First-principles data

1. diamond-cubic Ge, substitutional Os (Os_Ge), 0 charge state, lattice parameters fixed at experimental values: r²SCAN (remark: such values missed their lab check; one k-point can split like atoms by about 0.3 eV) mean initial-state Ge 2p binding energy shift of 4 atoms at 2.4 Å from the defect centre, relative to the pristine crystal -0.40 eV, mean initial-state Ge 2p binding energy shift of 12 atoms at 4.0 Å from the defect centre, relative to the pristine crystal -0.05 eV